Relaxed structures from a DFT study of the Si-terminated fluorite CoSi2(111) / 7 atomic planes of N-terminated rock-salt TaN(111) / Si-terminated fluorite CoSi2(111) junction

They can include metastable forms and reference structures, such as a clean host or a free molecule. Learned potentials proposed many of the starting structures, and made any amorphous part.

The stack (Co72N52Si144Ta39), relaxed in r2SCAN under constraints:
307
Lattice="11.2537 0 0 -5.6269 9.746 0 0 0 46" pbc="T T F"
Si 0.938 0.433 5.589
Si 4.689 0.433 5.589
Si 8.44 0.433 5.589
Si -0.938 3.682 5.589
Si 2.813 3.682 5.589
Si 6.565 3.682 5.589
Si -2.813 6.931 5.589
Si 0.938 6.931 5.589
Si 4.689 6.931 5.589
Co 0.938 2.599 6.36
Co 4.689 2.599 6.36
Co 8.44 2.599 6.36
Co -0.938 5.848 6.36
Co 2.813 5.848 6.36
Co 6.565 5.848 6.36
Co -2.813 9.096 6.36
Co 0.938 9.096 6.36
Co 4.689 9.096 6.36
Si 2.813 1.516 7.132
Si 6.565 1.516 7.132
Si 10.316 1.516 7.132
Si 0.938 4.765 7.132
Si 4.689 4.765 7.132
Si 8.44 4.765 7.132
Si -0.938 8.013 7.132
Si 2.813 8.013 7.132
Si 6.565 8.013 7.132
Si 0.938 2.599 8.662
Si 4.689 2.599 8.662
Si 8.44 2.599 8.662
Si -0.938 5.848 8.662
Si 2.813 5.848 8.662
Si 6.565 5.848 8.662
Si -2.813 9.096 8.662
Si 0.938 9.096 8.662
Si 4.689 9.096 8.662
Co 2.813 1.516 9.434
Co 6.565 1.516 9.434
Co 10.316 1.516 9.434
Co 0.938 4.765 9.434
Co 4.689 4.765 9.434
Co 8.44 4.765 9.434
Co -0.938 8.013 9.434
Co 2.813 8.013 9.434
Co 6.565 8.013 9.434
Si 0.938 0.433 10.206
Si 4.689 0.433 10.206
Si 8.44 0.433 10.206
Si -0.938 3.682 10.206
Si 2.813 3.682 10.206
Si 6.565 3.682 10.206
Si -2.813 6.931 10.206
Si 0.938 6.931 10.206
Si 4.689 6.931 10.206
Si 2.796 1.503 11.74
Si 6.545 1.525 11.747
Si 10.304 1.493 11.739
Si 0.93 4.74 11.745
Si 8.451 4.735 11.741
Si 4.687 4.763 11.742
Si -0.958 8.01 11.73
Si 2.822 8.017 11.745
Si 6.56 8.017 11.738
Co 0.923 0.434 12.513
Co 4.664 0.428 12.508
Co 8.42 0.442 12.504
Co -0.932 3.633 12.536
Co 2.81 3.66 12.506
Co 6.566 3.697 12.515
Co -2.833 6.904 12.485
Co 0.932 6.927 12.466
Co 4.702 6.935 12.519
Si -0.942 5.822 13.205
Si 2.815 5.842 13.218
Si 0.948 2.576 13.332
Si 4.689 2.591 13.277
Si 8.434 2.586 13.32
Si 6.548 5.862 13.325
Si -2.848 9.075 13.263
Si 0.929 9.093 13.258
Si 4.672 9.108 13.289
Si 0.957 6.915 14.734
Si 0.894 0.432 14.831
Si 4.655 0.415 14.777
Si 8.397 0.432 14.808
Si 2.83 3.668 14.79
Si 6.581 3.717 14.77
Si -2.837 6.862 14.75
Si 4.725 6.999 14.844
Si -0.903 3.575 14.852
Co -0.901 5.775 15.45
Co 2.822 5.862 15.472
Co 4.728 2.603 15.595
Co -2.921 9.013 15.557
Co 0.895 9.064 15.573
Co 4.645 9.158 15.579
Co 8.412 2.594 15.66
Co 6.581 5.915 15.723
Co 1.009 2.557 15.753
Si -1 7.936 15.936
Si 4.659 4.805 16.121
Si 2.894 1.402 16.21
Si 6.544 1.453 16.179
Si 0.989 4.781 16.154
Si 8.499 4.763 16.158
Si 2.796 8.017 16.181
Si 10.302 1.524 16.525
Si 6.362 8.245 16.729
Ta 6.473 3.722 17.973
Ta 1.256 2.36 18.198
Ta -0.354 8.307 18.289
N -0.619 1.727 18.5
N 6.126 8.485 18.65
N 5.57 0.381 18.845
N 2.613 1.091 18.797
N 6.981 5.453 18.84
N 7.735 2.548 18.9
N 4.782 3.312 18.923
N 1.758 4.079 18.915
N -1.269 4.732 18.906
N 0.914 6.947 18.883
N 3.057 9.241 18.9
N 3.921 6.254 19.003
N -2.128 7.792 18.955
Ta 5.745 6.716 19.641
Ta 10.314 0.088 19.728
Ta 9.389 2.995 19.841
Ta 3.536 4.519 19.845
Ta 0.359 5.279 19.814
Ta 4.331 1.502 19.93
Ta -2.525 6.043 19.94
Ta -3.392 9.094 19.911
Ta 7.315 0.77 20.028
Ta 2.559 7.598 19.973
N 1.134 8.736 21.016
N -4.035 7.257 21.089
N 4.365 8.02 21.137
N 0.881 0.461 21.196
N 9.305 1.255 21.157
N -0.073 3.555 21.231
N 8.335 4.37 21.246
N 5.18 5.058 21.21
N 2.204 5.732 21.233
N 5.979 2.026 21.256
N 3.112 2.814 21.27
N -0.783 6.38 21.254
N -1.768 9.67 21.261
Ta 7.83 2.513 22.184
Ta -2.138 7.801 22.15
Ta 2.887 9.309 22.34
Ta 5.733 0.134 22.403
Ta 0.918 7.18 22.377
Ta 4.825 3.301 22.524
Ta 1.714 3.88 22.483
Ta 6.84 5.509 22.452
Ta 4.027 6.261 22.542
Ta 6.008 8.46 22.496
Ta 2.472 1.136 22.592
Ta -0.169 1.742 22.567
Ta -1.181 4.667 22.598
N -3.344 8.923 23.521
N 10.288 0.033 23.594
N 7.355 0.883 23.569
N 9.486 2.942 23.634
N 6.707 3.781 23.586
N 3.464 4.574 23.619
N -2.541 6.047 23.572
N 2.612 7.525 23.564
N -0.521 8.22 23.57
N 4.301 1.441 23.7
N 0.49 5.381 23.672
N 5.626 6.59 23.774
N 1.197 1.612 24.393
Ta -3.973 7.345 24.773
Ta 4.4 8.011 24.79
Ta 6.022 2.166 24.859
Ta 2.945 2.869 24.877
Ta 0.089 3.445 24.882
Ta 9.057 1.205 24.987
Ta 2.2 5.709 24.973
Ta -0.808 6.594 25.099
Ta -1.592 9.6 25.117
Ta 8.198 4.295 25.159
N -1.291 4.811 25.829
N -2.125 7.827 25.84
N 5.726 0.309 25.897
N 7.815 2.517 25.878
N 4.831 3.347 25.864
N 0.886 7.085 25.932
N 6.093 8.506 25.935
N 2.997 9.238 25.865
N 7.035 5.587 25.993
N 3.792 6.368 25.971
N 1.661 4.133 26.223
N 2.964 1.123 26.344
N -0.657 1.743 26.324
Ta 0.972 0.555 26.351
Ta 5.196 5.142 26.481
Ta 1.358 8.799 26.79
Si 1.41 4.401 28.04
Si 3.134 1.335 28.18
Si -0.74 1.582 28.187
Si -4.428 7.877 28.49
Si 6.914 1.402 28.583
Si -2.498 4.672 28.611
Si -0.681 7.847 28.607
Si 3.16 7.812 28.604
Co 1.149 0.359 28.929
Si 5.02 4.553 28.853
Co 1.232 6.722 29.048
Co 5.036 0.263 29.075
Co 8.753 0.271 29.105
Co -0.553 3.655 29.138
Co 3.133 3.447 29.188
Co -2.555 6.842 29.241
Co 5.013 6.757 29.203
Co 6.933 3.526 29.272
Si 1.233 2.446 29.839
Si -2.568 9.057 29.824
Si 5.013 2.373 29.934
Si 8.84 2.454 29.893
Si 3.065 5.639 29.897
Si 5.008 8.957 29.889
Si 6.897 5.713 29.99
Si -0.651 5.754 29.954
Si 1.262 8.916 29.952
Si 1.227 0.302 31.345
Si 5.001 0.269 31.41
Si 8.768 0.28 31.417
Si -0.605 3.548 31.432
Si 1.251 6.758 31.41
Si 3.123 3.501 31.461
Si 6.891 3.514 31.518
Si -2.504 6.789 31.498
Si 4.999 6.778 31.477
Co 1.243 2.436 32.184
Co 5.008 2.42 32.219
Co 8.787 2.434 32.198
Co -0.618 5.714 32.229
Co 3.111 5.683 32.199
Co 1.255 8.931 32.202
Co 5.01 8.95 32.194
Co -2.52 8.982 32.156
Co 6.882 5.692 32.254
Si 6.899 1.346 32.965
Si -0.609 1.353 32.97
Si 3.114 1.37 32.973
Si -2.483 4.602 32.971
Si 1.247 4.6 32.971
Si 4.988 4.601 32.978
Si -4.373 7.88 32.964
Si -0.64 7.887 32.968
Si 3.131 7.856 32.962
Si 1.245 2.435 34.504
Si 4.996 2.435 34.504
Si 8.747 2.435 34.504
Si -0.631 5.684 34.504
Si 3.12 5.684 34.504
Si 6.872 5.684 34.504
Si -2.506 8.932 34.504
Si 1.245 8.932 34.504
Si 4.996 8.932 34.504
Co -0.631 1.352 35.276
Co 3.12 1.352 35.276
Co 6.872 1.352 35.276
Co -2.506 4.601 35.276
Co 1.245 4.601 35.276
Co 4.996 4.601 35.276
Co -4.382 7.85 35.276
Co -0.631 7.85 35.276
Co 3.12 7.85 35.276
Si 1.245 0.269 36.047
Si 4.996 0.269 36.047
Si 8.747 0.269 36.047
Si -0.631 3.518 36.047
Si 3.12 3.518 36.047
Si 6.872 3.518 36.047
Si -2.506 6.767 36.047
Si 1.245 6.767 36.047
Si 4.996 6.767 36.047
Si -0.631 1.352 37.578
Si 3.12 1.352 37.578
Si 6.872 1.352 37.578
Si -2.506 4.601 37.578
Si 1.245 4.601 37.578
Si 4.996 4.601 37.578
Si -4.382 7.85 37.578
Si -0.631 7.85 37.578
Si 3.12 7.85 37.578
Co 1.245 0.269 38.349
Co 4.996 0.269 38.349
Co 8.747 0.269 38.349
Co -0.631 3.518 38.349
Co 3.12 3.518 38.349
Co 6.872 3.518 38.349
Co -2.506 6.767 38.349
Co 1.245 6.767 38.349
Co 4.996 6.767 38.349
Si 1.245 2.435 39.121
Si 4.996 2.435 39.121
Si 8.747 2.435 39.121
Si -0.631 5.684 39.121
Si 3.12 5.684 39.121
Si 6.872 5.684 39.121
Si -2.506 8.932 39.121
Si 1.245 8.932 39.121
Si 4.996 8.932 39.121

The stack (Co72N52Si144Ta39), relaxed in r2SCAN under constraints:
307
Lattice="11.2537 0 0 -5.6269 9.746 0 0 0 46" pbc="T T F"
Si -1.407 3.195 4.958
Si 2.345 3.195 4.958
Si 6.096 3.195 4.958
Si -3.282 6.443 4.958
Si 0.469 6.443 4.958
Si 4.22 6.443 4.958
Si -5.158 9.692 4.958
Si -1.407 9.692 4.958
Si 2.345 9.692 4.958
Co 0.469 2.112 5.73
Co 4.22 2.112 5.73
Co 7.971 2.112 5.73
Co -1.407 5.36 5.73
Co 2.345 5.36 5.73
Co 6.096 5.36 5.73
Co -3.282 8.609 5.73
Co 0.469 8.609 5.73
Co 4.22 8.609 5.73
Si 2.345 1.029 6.501
Si 6.096 1.029 6.501
Si 9.847 1.029 6.501
Si 0.469 4.277 6.501
Si 4.22 4.277 6.501
Si 7.971 4.277 6.501
Si -1.407 7.526 6.501
Si 2.345 7.526 6.501
Si 6.096 7.526 6.501
Si 0.469 2.112 8.032
Si 4.22 2.112 8.032
Si 7.971 2.112 8.032
Si -1.407 5.36 8.032
Si 2.345 5.36 8.032
Si 6.096 5.36 8.032
Si -3.282 8.609 8.032
Si 0.469 8.609 8.032
Si 4.22 8.609 8.032
Co 2.345 1.029 8.803
Co 6.096 1.029 8.803
Co 9.847 1.029 8.803
Co 0.469 4.277 8.803
Co 4.22 4.277 8.803
Co 7.971 4.277 8.803
Co -1.407 7.526 8.803
Co 2.345 7.526 8.803
Co 6.096 7.526 8.803
Si -1.407 3.195 9.575
Si 2.345 3.195 9.575
Si 6.096 3.195 9.575
Si -3.282 6.443 9.575
Si 0.469 6.443 9.575
Si 4.22 6.443 9.575
Si -5.158 9.692 9.575
Si -1.407 9.692 9.575
Si 2.345 9.692 9.575
Si 2.352 1.015 11.102
Si 6.087 1.014 11.109
Si 9.834 1.014 11.105
Si 0.469 4.288 11.111
Si 4.201 4.271 11.11
Si 7.966 4.262 11.101
Si -1.408 7.523 11.109
Si 2.343 7.518 11.101
Si 6.082 7.525 11.112
Co -1.395 3.181 11.873
Co 2.329 3.18 11.869
Co 6.07 3.182 11.862
Co -3.294 6.436 11.86
Co 4.206 6.436 11.88
Co 0.476 6.461 11.894
Co -5.163 9.694 11.868
Co -1.4 9.678 11.91
Co 2.332 9.666 11.886
Si 7.959 2.099 12.59
Si -1.405 5.361 12.607
Si 6.081 5.352 12.635
Si -3.288 8.597 12.633
Si 4.213 8.597 12.648
Si 0.467 2.102 12.668
Si 4.206 2.099 12.668
Si 2.338 5.352 12.651
Si 0.468 8.606 12.703
Si 2.326 3.186 14.125
Si 6.048 3.184 14.137
Si -3.301 6.443 14.133
Si -5.164 9.682 14.122
Si -1.372 3.186 14.151
Si 4.224 6.434 14.172
Si 0.487 6.476 14.189
Si -1.389 9.676 14.201
Si 2.33 9.664 14.175
Co 7.947 2.103 14.847
Co 6.08 5.342 14.946
Co -1.394 5.384 14.879
Co -3.302 8.579 14.938
Co 4.181 2.116 15.016
Co 2.345 5.333 14.961
Co 4.235 8.611 14.963
Co 0.491 2.103 15.068
Co 0.487 8.623 15.183
Si 7.993 4.269 15.355
Si 2.357 0.952 15.526
Si 9.789 1.041 15.484
Si 0.444 4.317 15.54
Si 6.106 1.085 15.583
Si 4.226 4.276 15.582
Si -1.429 7.513 15.597
Si 2.385 7.479 15.645
Si 6.079 7.494 15.554
Ta 2.482 2.752 17.522
Ta 0.173 0.464 17.568
Ta 0.631 8.727 17.726
Ta 7.572 4.263 17.824
N 0.689 2.219 18.247
N 1.988 7.455 18.334
N 6.697 0.747 18.442
N 2.881 4.459 18.426
N -4.091 9.041 18.446
N 3.653 1.532 18.5
N 8.899 3.008 18.455
N 5.833 3.703 18.47
N -0.136 5.246 18.534
N -3.206 6.021 18.472
N -1.054 8.22 18.502
N 4.126 9.736 18.464
N 5.017 6.764 18.585
Ta 5.397 1.972 19.31
Ta 1.683 5.646 19.377
Ta -1.405 6.413 19.362
Ta 6.76 7.386 19.367
Ta 3.709 8.003 19.36
Ta -0.667 3.401 19.531
Ta 8.501 1.343 19.611
Ta 4.574 4.998 19.66
Ta -2.403 9.504 19.676
N 10.309 1.627 20.615
N 3.107 6.348 20.712
N -2.826 7.646 20.656
N 7.131 2.443 20.821
N 4.28 3.248 20.823
N 1.067 4.033 20.849
N -1.792 4.796 20.817
N 2.471 9.201 20.834
N 4.94 0.339 20.874
N 2.074 0.976 20.921
N 6.296 5.451 20.869
N 0.185 6.933 20.91
N 5.444 8.417 20.853
Ta 0.668 2.124 21.804
Ta 9.005 3.021 21.873
Ta 4.861 6.669 21.903
Ta 9.736 0.163 21.993
Ta 2.913 4.551 22.025
Ta -3.329 6.139 22.008
Ta -1.236 8.234 22.019
Ta -3.988 8.928 22.033
Ta 6.689 0.707 22.106
Ta 3.805 1.701 22.116
Ta 5.998 3.583 22.114
Ta 1.842 7.616 22.134
Ta -0.063 5.263 22.182
N -1.567 6.347 23.114
N 0.26 0.508 23.228
N 8.546 1.296 23.236
N 2.317 2.711 23.183
N -0.584 3.397 23.2
N 6.623 7.196 23.238
N 3.723 8.001 23.207
N 0.595 8.671 23.247
N 7.679 4.341 23.29
N 4.687 5.038 23.276
N 1.551 5.854 23.332
N -2.339 9.589 23.276
N 5.344 2.008 23.402
Ta 7.157 2.343 24.423
Ta 1.226 4.022 24.419
Ta 5.115 0.148 24.459
Ta 3.233 6.093 24.519
Ta 5.445 8.435 24.544
Ta 2.067 0.963 24.734
Ta -1.051 1.834 24.735
Ta -2.001 4.971 24.728
Ta 6.177 5.449 24.71
N 8.941 3.096 25.444
N 0.718 2.227 25.478
N -0.202 5.177 25.536
N 5.005 6.795 25.522
N -4.11 8.984 25.531
N 9.854 0.036 25.591
N 6.749 0.702 25.63
N 5.932 3.734 25.593
N 2.905 4.424 25.572
N -3.287 6.091 25.627
N 3.699 1.392 25.692
N -1.072 8.205 25.661
N 2.148 7.38 26.16
Ta 4.199 3.175 26.295
Ta 0.182 6.82 26.416
Ta 2.51 9.326 26.393
Ta -2.792 7.821 26.532
Si 2.494 7.119 28.159
Si 6.164 0.693 28.418
Si 10.009 0.719 28.438
Si 0.56 3.888 28.446
Si 2.459 0.661 28.479
Si 8.079 3.895 28.505
Si -1.306 7.092 28.549
Si 6.159 7.164 28.492
Si 4.312 3.979 28.66
Co 0.625 6.092 28.948
Co 2.463 9.345 28.857
Co -1.299 2.841 29.132
Co 2.449 2.825 29.072
Co 6.177 2.823 29.083
Co -3.212 6.097 29.063
Co 4.284 6.131 29.14
Co -5.036 9.33 29.092
Co -1.316 9.293 29.072
Si 8.062 1.742 29.848
Si 0.62 8.248 29.819
Si 4.308 1.719 29.888
Si 0.591 1.758 29.88
Si -1.291 5 29.869
Si 2.415 5.01 29.881
Si 6.196 5.022 29.885
Si -3.198 8.251 29.931
Si 4.306 8.284 29.852
Si 0.58 6.092 31.344
Si 2.449 9.337 31.317
Si -1.3 2.837 31.41
Si 2.446 2.837 31.388
Si 6.2 2.835 31.389
Si -3.183 6.079 31.392
Si 4.315 6.098 31.411
Si -5.055 9.337 31.396
Si -1.296 9.324 31.385
Co 8.07 1.74 32.141
Co -1.295 5.016 32.149
Co 0.592 8.252 32.119
Co 4.311 8.274 32.146
Co 4.324 1.743 32.157
Co 0.579 1.75 32.167
Co 2.437 5.005 32.16
Co 6.197 5.001 32.165
Co -3.173 8.243 32.178
Si 2.454 0.665 32.922
Si 6.2 0.662 32.918
Si 9.946 0.679 32.922
Si 0.569 3.922 32.919
Si 4.318 3.914 32.927
Si 8.08 3.913 32.912
Si -1.285 7.174 32.924
Si 2.448 7.17 32.916
Si 6.188 7.172 32.917
Si 0.565 1.746 34.454
Si 4.316 1.746 34.454
Si 8.067 1.746 34.454
Si -1.311 4.995 34.454
Si 2.441 4.995 34.454
Si 6.192 4.995 34.454
Si -3.186 8.244 34.454
Si 0.565 8.244 34.454
Si 4.316 8.244 34.454
Co 2.441 0.663 35.226
Co 6.192 0.663 35.226
Co 9.943 0.663 35.226
Co 0.565 3.912 35.226
Co 4.316 3.912 35.226
Co 8.067 3.912 35.226
Co -1.311 7.161 35.226
Co 2.441 7.161 35.226
Co 6.192 7.161 35.226
Si -1.311 2.829 35.998
Si 2.441 2.829 35.998
Si 6.192 2.829 35.998
Si -3.186 6.078 35.998
Si 0.565 6.078 35.998
Si 4.316 6.078 35.998
Si -5.062 9.326 35.998
Si -1.311 9.326 35.998
Si 2.441 9.326 35.998
Si 2.441 0.663 37.528
Si 6.192 0.663 37.528
Si 9.943 0.663 37.528
Si 0.565 3.912 37.528
Si 4.316 3.912 37.528
Si 8.067 3.912 37.528
Si -1.311 7.161 37.528
Si 2.441 7.161 37.528
Si 6.192 7.161 37.528
Co -1.311 2.829 38.3
Co 2.441 2.829 38.3
Co 6.192 2.829 38.3
Co -3.186 6.078 38.3
Co 0.565 6.078 38.3
Co 4.316 6.078 38.3
Co -5.062 9.326 38.3
Co -1.311 9.326 38.3
Co 2.441 9.326 38.3
Si 0.565 1.746 39.071
Si 4.316 1.746 39.071
Si 8.067 1.746 39.071
Si -1.311 4.995 39.071
Si 2.441 4.995 39.071
Si 6.192 4.995 39.071
Si -3.186 8.244 39.071
Si 0.565 8.244 39.071
Si 4.316 8.244 39.071

The stack (Co72N52Si144Ta39), relaxed in r2SCAN under constraints:
307
Lattice="11.2537 0 0 -5.6269 9.746 0 0 0 46" pbc="T T F"
Si 2.063 2.382 4.778
Si 5.814 2.382 4.778
Si 9.566 2.382 4.778
Si 0.188 5.631 4.778
Si 3.939 5.631 4.778
Si 7.69 5.631 4.778
Si -1.688 8.88 4.778
Si 2.063 8.88 4.778
Si 5.814 8.88 4.778
Co 0.188 1.299 5.55
Co 3.939 1.299 5.55
Co 7.69 1.299 5.55
Co -1.688 4.548 5.55
Co 2.063 4.548 5.55
Co 5.814 4.548 5.55
Co -3.564 7.797 5.55
Co 0.188 7.797 5.55
Co 3.939 7.797 5.55
Si 2.063 0.217 6.322
Si 5.814 0.217 6.322
Si 9.566 0.217 6.322
Si 0.188 3.465 6.322
Si 3.939 3.465 6.322
Si 7.69 3.465 6.322
Si -1.688 6.714 6.322
Si 2.063 6.714 6.322
Si 5.814 6.714 6.322
Si 0.188 1.299 7.852
Si 3.939 1.299 7.852
Si 7.69 1.299 7.852
Si -1.688 4.548 7.852
Si 2.063 4.548 7.852
Si 5.814 4.548 7.852
Si -3.564 7.797 7.852
Si 0.188 7.797 7.852
Si 3.939 7.797 7.852
Co 2.063 0.217 8.624
Co 5.814 0.217 8.624
Co 9.566 0.217 8.624
Co 0.188 3.465 8.624
Co 3.939 3.465 8.624
Co 7.69 3.465 8.624
Co -1.688 6.714 8.624
Co 2.063 6.714 8.624
Co 5.814 6.714 8.624
Si 2.063 2.382 9.396
Si 5.814 2.382 9.396
Si 9.566 2.382 9.396
Si 0.188 5.631 9.396
Si 3.939 5.631 9.396
Si 7.69 5.631 9.396
Si -1.688 8.88 9.396
Si 2.063 8.88 9.396
Si 5.814 8.88 9.396
Si 2.062 0.208 10.921
Si 5.815 0.215 10.927
Si 9.572 0.203 10.92
Si 0.162 3.454 10.922
Si 3.929 3.469 10.925
Si 7.682 3.457 10.919
Si -1.684 6.698 10.924
Si 2.074 6.727 10.933
Si 5.817 6.713 10.928
Co 2.034 2.378 11.688
Co 5.811 2.386 11.709
Co 9.532 2.355 11.721
Co 0.203 5.621 11.694
Co 3.945 5.641 11.709
Co 7.688 5.619 11.696
Co -1.684 8.857 11.695
Co 2.072 8.898 11.72
Co 5.823 8.872 11.711
Si 3.922 1.286 12.409
Si -1.678 4.542 12.435
Si 0.171 1.288 12.474
Si 7.65 1.297 12.521
Si 2.079 4.543 12.46
Si 5.808 4.55 12.488
Si -3.555 7.781 12.478
Si 0.197 7.791 12.465
Si 3.94 7.801 12.492
Si 2.001 2.372 13.943
Si 7.687 5.625 13.945
Si 5.771 2.353 13.969
Si 9.53 2.357 13.958
Si 0.238 5.613 13.957
Si 3.969 5.663 13.98
Si -1.672 8.858 13.965
Si 2.035 8.893 13.982
Si 5.867 8.857 13.966
Co 3.862 1.274 14.675
Co -1.658 4.484 14.76
Co 2.108 4.554 14.809
Co 0.247 7.807 14.833
Co 0.106 1.274 14.856
Co 5.812 4.571 14.867
Co -3.51 7.726 14.865
Co 3.976 7.833 14.853
Co 7.537 1.319 15.013
Si 3.956 3.411 15.233
Si 9.423 0.238 15.301
Si 7.707 3.548 15.327
Si -1.583 6.66 15.263
Si 2.022 0.177 15.357
Si 0.25 3.506 15.417
Si 2.099 6.703 15.408
Si 5.825 6.744 15.433
Si 5.607 0.21 15.622
Ta 9.598 2.434 16.864
Ta -2.417 5.383 17.325
Ta 1.334 1.767 17.4
Ta -0.223 7.614 17.364
Ta 4.781 9.103 17.444
Ta 7.565 0.389 17.497
Ta 6.534 3.398 17.576
Ta 3.447 4.185 17.628
Ta -3.377 8.529 17.581
N -0.003 9.62 17.575
N -0.356 1.225 18.057
N -1.167 4.196 18.144
N -2.003 7.247 18.14
N 7.882 2.098 18.244
N 1.723 3.565 18.215
N 7.041 5.092 18.236
N 6.183 7.913 18.168
N 4.742 2.838 18.251
N 4.003 5.862 18.331
N 1.025 6.485 18.294
N 3.111 8.732 18.285
N 2.657 0.56 18.408
Ta 4.225 1.172 19.419
Ta 0.267 4.732 19.363
Ta 2.622 6.943 19.365
Ta 5.768 6.245 19.58
N 2.156 5.334 20.607
N 6.09 1.551 20.746
N 3.263 2.274 20.734
N 0.184 3.159 20.696
N -0.702 6.019 20.687
N -3.806 6.839 20.666
N 4.461 7.442 20.652
N -1.516 9.285 20.708
N 9.258 0.743 20.765
N 8.438 3.84 20.84
N 5.348 4.604 20.76
N 1.61 8.174 20.767
N 1.01 0.084 20.855
Ta 7.934 2.003 21.462
Ta -0.355 1.395 21.602
Ta -2.082 7.157 21.744
Ta 1.973 3.492 21.79
Ta 7.184 5.006 21.766
Ta 6.167 8.232 21.791
Ta 0.935 6.683 21.946
Ta 3.285 8.64 21.888
Ta 2.81 0.489 21.98
Ta 5.037 3.002 22.008
Ta -1.121 4.319 21.98
Ta 4.262 5.869 22.146
Ta 0.127 9.649 22.109
N -0.365 7.838 22.792
N 7.617 0.349 22.925
N 1.458 1.813 22.877
N 3.501 4.092 22.941
N 4.493 1.062 22.971
N 9.564 2.483 22.954
N 6.749 3.253 22.995
N 0.66 4.824 22.951
N -3.388 8.592 23.038
N -2.499 5.662 23.123
N 5.86 6.408 23.093
N 2.668 6.908 23.07
N 4.924 9.523 23.082
Ta 8.301 3.854 24.215
Ta 9.074 0.587 24.372
Ta 2.117 5.305 24.42
Ta 1.051 0.518 24.511
Ta 7.242 6.907 24.653
N 8.021 2.062 25.344
N 1.438 3.553 25.291
N 7.029 5.007 25.29
N 6.288 8.493 25.298
N -0.452 1.36 25.365
N 2.777 1.012 25.507
N 1.024 6.578 25.516
N -2.145 7.468 25.514
N 3.607 4.827 25.648
N 3.336 8.833 25.649
N -1.364 4.317 25.658
N 0.237 9.593 25.818
Ta -0.808 6.153 26.04
Ta -1.627 9.285 26.067
Ta 3.014 2.892 26.306
Ta -0.119 2.98 26.307
Ta 5.373 5.107 26.365
Ta 6.618 1.578 26.487
N 5.189 2.961 26.553
Ta 1.81 8.174 26.694
Ta 5.054 7.973 26.805
Si 3.312 6.578 28.205
Si 7.13 6.695 28.175
Si 10.839 0.25 28.374
Si 5.217 3.3 28.38
Si 1.488 3.406 28.407
Si 8.916 3.435 28.411
Si 3.314 0.22 28.463
Si -0.439 6.717 28.457
Si 7.202 0.182 28.579
Co 5.245 5.559 28.841
Co -0.458 2.39 28.922
Co -2.319 5.606 28.968
Co 1.439 5.622 28.989
Co -4.21 8.825 28.955
Co 3.4 8.771 29.035
Co -0.393 8.869 28.973
Co 7.115 2.326 29.057
Co 3.324 2.364 29.098
Si 9.012 1.239 29.843
Si 1.424 1.268 29.797
Si 5.196 1.255 29.849
Si -0.43 4.535 29.805
Si 7.085 4.523 29.779
Si 3.334 4.55 29.779
Si 1.478 7.744 29.83
Si 5.237 7.69 29.812
Si -2.316 7.779 29.784
Si -0.409 2.358 31.306
Si -2.292 5.597 31.294
Si 1.464 5.591 31.309
Si 5.222 5.579 31.263
Si -4.172 8.836 31.287
Si -0.413 8.842 31.31
Si 3.362 8.826 31.338
Si 3.339 2.347 31.373
Si 7.104 2.344 31.356
Co 1.451 1.255 32.078
Co 5.221 1.259 32.106
Co 8.986 1.252 32.104
Co -0.413 4.518 32.08
Co 3.347 4.532 32.068
Co 7.089 4.521 32.075
Co 5.23 7.728 32.085
Co -2.287 7.762 32.065
Co 1.461 7.759 32.087
Si 3.331 0.173 32.86
Si 7.101 0.174 32.856
Si 10.852 0.154 32.858
Si 1.467 3.43 32.853
Si 5.216 3.435 32.852
Si 8.967 3.432 32.851
Si -0.417 6.677 32.86
Si 3.339 6.679 32.858
Si 7.107 6.677 32.855
Si 1.463 1.252 34.387
Si 5.214 1.252 34.387
Si 8.966 1.252 34.387
Si -0.412 4.501 34.387
Si 3.339 4.501 34.387
Si 7.09 4.501 34.387
Si -2.288 7.75 34.387
Si 1.463 7.75 34.387
Si 5.214 7.75 34.387
Co 3.339 0.169 35.159
Co 7.09 0.169 35.159
Co 10.841 0.169 35.159
Co 1.463 3.418 35.159
Co 5.214 3.418 35.159
Co 8.966 3.418 35.159
Co -0.412 6.667 35.159
Co 3.339 6.667 35.159
Co 7.09 6.667 35.159
Si -0.412 2.335 35.931
Si 3.339 2.335 35.931
Si 7.09 2.335 35.931
Si -2.288 5.584 35.931
Si 1.463 5.584 35.931
Si 5.214 5.584 35.931
Si -4.164 8.832 35.931
Si -0.412 8.832 35.931
Si 3.339 8.832 35.931
Si 3.339 0.169 37.461
Si 7.09 0.169 37.461
Si 10.841 0.169 37.461
Si 1.463 3.418 37.461
Si 5.214 3.418 37.461
Si 8.966 3.418 37.461
Si -0.412 6.667 37.461
Si 3.339 6.667 37.461
Si 7.09 6.667 37.461
Co -0.412 2.335 38.233
Co 3.339 2.335 38.233
Co 7.09 2.335 38.233
Co -2.288 5.584 38.233
Co 1.463 5.584 38.233
Co 5.214 5.584 38.233
Co -4.164 8.832 38.233
Co -0.412 8.832 38.233
Co 3.339 8.832 38.233
Si 1.463 1.252 39.004
Si 5.214 1.252 39.004
Si 8.966 1.252 39.004
Si -0.412 4.501 39.004
Si 3.339 4.501 39.004
Si 7.09 4.501 39.004
Si -2.288 7.75 39.004
Si 1.463 7.75 39.004
Si 5.214 7.75 39.004
